Calculated properties

compound	space group	case	measured	functional	remark	result
InZrCu4	F-43m	-	-	BLYP	-	electronic density of states near the Fermi level (within about 0.2 eV) 0.711 states/eV per atom
hexagonal ZrNi₂Cu₃	P6/mmm	-	-	DFT-PBEsol	doubtful: the average over energy may be far from the value at the Fermi level itself, and can even change the other way	electronic density of states near the Fermi level (within about 0.2 eV) 0.573 states/eV per atom
trigonal Fe₃CoPdMn	P3m1	under 10 GPa	-	DFT (LDA)	-	electronic density of states near the Fermi level (within about 0.2 eV) 1.477 states/eV per atom; degree of spin polarisation around EF -9.37 %; highest spin magnetic moment among all atomic sites 2.726 μB
cubic Mn₃Ge	Pm3̄m	+3% uniaxial deformation along [001]	unstrained Mn3Ge (D0_19, P63/mmc): ordered moment 2.4 μB (for Mn, 77 K, composition Mn3.4Ge)	TM	-	electronic density of states near the Fermi level (within about 0.2 eV) 1.020 states/eV per atom; average Fermi velocity 2.067 10⁵ m/s; degree of spin polarisation around EF 38.77 %; highest spin magnetic moment among all atomic sites 1.891 μB
trigonal Ta₂CrS₆	P3̄1m	-	-	MS0	-	electronic density of states near the Fermi level (within about 0.2 eV) 0.233 states/eV per atom; degree of spin polarisation around EF -89.48 %; highest spin magnetic moment among all atomic sites 2.582 μB
Co4PdCu	P-6	-	-	DFT-PBEsol	-	electronic density of states near the Fermi level (within about 0.2 eV) 0.917 states/eV per atom; degree of spin polarisation around EF -68.71 %; highest spin magnetic moment among all atomic sites 1.768 μB
hexagonal Co₅Al	P6̄2m	under 8 GPa	-	DFT-PBEsol	-	electronic density of states near the Fermi level (within about 0.2 eV) 1.259 states/eV per atom; degree of spin polarisation around EF -62.55 %; highest spin magnetic moment among all atomic sites 1.346 μB; MCA energy (positive for easy-axis anisotropy) -0.002 meV atom⁻¹; volumetric magnetocrystalline anisotropy Kmc (positive for easy axis, negative for easy plane) -0.028 MJ/m³; orbital magnetic moment μL of the most magnetic species 0.062 μB
TiPd2	I4/mmm	+3% uniaxial strain along [100]	-	DFT-r2SCAN	-	electronic density of states near the Fermi level (within about 0.2 eV) 0.530 states/eV per atom; average Fermi velocity 3.852 10⁵ m/s; E(ε) − E(0) -4.062 meV atom⁻¹; applied uniaxial stress (σ > 0 for tension) -1.097 GPa
Ni3Au2Zn3	P-4m2	+1.5% uniaxial strain along [001], other dimensions held	-	WC	-	electronic density of states near the Fermi level (within about 0.2 eV) 0.425 states/eV per atom
bismuth-IV	Cmce	-2% uniaxial deformation along [010]	-	HSEsol	-	electronic density of states near the Fermi level (within about 0.2 eV) 0.476 states/eV per atom; applied uniaxial stress (σ > 0 for tension) -1.104 GPa
tetragonal Pd₅PbAs	P4/mmm	at the lattice parameters of Pd₅PbP	-	WC	-	electronic density of states near the Fermi level (within about 0.2 eV) 0.412 states/eV per atom
rhombohedral KPdF₆	R3̄m	-	-	DFT-PBEsol	-	electronic density of states near the Fermi level (within about 0.2 eV) 1.161 states/eV per atom
orthorhombic Ca₂TaO₃	Immm	-	-	AM05	-	electronic density of states near the Fermi level (within about 0.2 eV) 0.392 states/eV per atom
Y5CoHg4	P4/mmm	at 1 GPa	-	DFT-PBEsol	-	electronic density of states near the Fermi level (within about 0.2 eV) 0.886 states/eV per atom; degree of spin polarisation around EF -4.74 %; highest spin magnetic moment among all atomic sites 0.920 μB
rhombohedral GaCoF₆	R3̄	under 10 GPa	-	MS0	-	electronic density of states near the Fermi level (within about 0.2 eV) 0.588 states/eV per atom; degree of spin polarisation around EF -99.98 %; highest spin magnetic moment among all atomic sites 3.229 μB
tetragonal MgTaAu₆	P4/mmm	+1.2% isotropic strain within the (100) plane	-	DFT-HSE06	-	electronic density of states near the Fermi level (within about 0.2 eV) 0.385 states/eV per atom; E(ε) − E(0) -0.553 meV atom⁻¹; half-trace of the in-plane stress tensor (compression negative) -0.080 GPa
tetragonal HfSi₃C₂Ge₂	P4̄m2	-	-	WC	-	electronic density of states near the Fermi level (within about 0.2 eV) 0.356 states/eV per atom
tetragonal Ru₂Al₃	I4/mmm	-	-	WC	doubtful: the average over energy may be far from the value at the Fermi level itself, and can even change the other way	electronic density of states near the Fermi level (within about 0.2 eV) 0.262 states/eV per atom
cubic VMo₃	Fm3̄m	-	-	DFT-r2SCAN	-	electronic density of states near the Fermi level (within about 0.2 eV) 0.504 states/eV per atom; average Fermi velocity 6.746 10⁵ m/s
trigonal Ga₂B₂As₃Sb	P3m1	-1% isotropic strain within the (101̄0) plane	-	DFT-HSE06	-	electronic density of states near the Fermi level (within about 0.2 eV) 0.121 states/eV per atom; E(ε) − E(0) 1.514 meV atom⁻¹; half-trace of the in-plane stress tensor (compression negative) -1.765 GPa
tetragonal TiPt₂Al	P4/mmm	at the lattice parameters of TiCu₂Al	-	DFT (LDA)	-	electronic density of states near the Fermi level (within about 0.2 eV) 0.762 states/eV per atom; average Fermi velocity 3.813 10⁵ m/s
tetragonal CaTiPt₆	P4/mmm	-	-	DFT (LDA)	-	electronic density of states near the Fermi level (within about 0.2 eV) 0.718 states/eV per atom
Ni3Ga	I4/mmm	+1.5% uniaxial strain along [110]	-	SOGGA11	doubtful: the average over energy may be far from the value at the Fermi level itself, and can even change the other way	electronic density of states near the Fermi level (within about 0.2 eV) 1.521 states/eV per atom
trigonal SrCu₂GeSb₂	P3̄m1	+2% (0001) biaxial strain, out-of-plane dimension fixed	-	DFT-r2SCAN	-	electronic density of states near the Fermi level (within about 0.2 eV) 0.112 states/eV per atom; E(ε) − E(0) 8.368 meV atom⁻¹; half-trace of the in-plane stress tensor (compression negative) 2.795 GPa
trigonal MgHg₂Te₃	P3̄m1	-	-	DFT-HSE06	-	electronic density of states near the Fermi level (within about 0.2 eV) 0.414 states/eV per atom
orthorhombic plutonium	Fddd	+2.4% isotropic strain within the (010) plane	-	DFT (LDA)	-	electronic density of states near the Fermi level (within about 0.2 eV) 2.160 states/eV per atom; average Fermi velocity 2.405 10⁵ m/s
monoclinic LaRuGe₂	P2₁/m	-	-	DFT-r2SCAN	-	electronic density of states near the Fermi level (within about 0.2 eV) 0.364 states/eV per atom
orthorhombic Hf₄InBi	Cmmm	-	-	HSE12s	-	electronic density of states near the Fermi level (within about 0.2 eV) 0.362 states/eV per atom
In3Se2	R-3m	-	-	LAK	-	electronic density of states near the Fermi level (within about 0.2 eV) 0.225 states/eV per atom
tetragonal Sc₂ZrPd	P4/mmm	-1% isotropic strain within the (001) plane	-	TASK	doubtful: the average over energy may be far from the value at the Fermi level itself, and can even change the other way	electronic density of states near the Fermi level (within about 0.2 eV) 0.996 states/eV per atom
orthorhombic HgZn₂SeTe₂	C222	-	-	DFT-PBEsol	-	electronic density of states near the Fermi level (within about 0.2 eV) 0.026 states/eV per atom
monoclinic Y₂Ru₂Ga₃	C2/m	-	-	GAM	-	electronic density of states near the Fermi level (within about 0.2 eV) 0.574 states/eV per atom